Computed values

r2SCAN predicts that MoN3TiV (space group P-62c) has a magnetization M of 0.00 Bohr magnetons per atom.
HSE06+D3 predicts that CuRe8Te8Se8Cl31 (space group P1) has a magnetization M of 0.00 Bohr magnetons per atom.
r2SCAN+rVV10 predicts that RbKSe2 (space group P-62m) has a magnetization M of 0.00 Bohr magnetons per atom.
r2SCAN gives Pt4SnSb3 (space group P63/mmc) a magnetization M of 0.00 Bohr magnetons per atom.
r2SCAN gives PaPt (space group Cmcm) (remark: the magnetic order is undecided) a magnetization M of 0.35 Bohr magnetons per atom.
r2SCAN predicts that N9SrY2Zr6 (space group P-3m1) has a magnetization M of 0.00 Bohr magnetons per atom.
HSE06 predicts that CSi (space group P-3m1) has a magnetization M of 0.00 Bohr magnetons per atom.
r2SCAN predicts that Be3MgSe2Te2 (space group Pmn2_1) has a magnetization M of 0.00 Bohr magnetons per atom.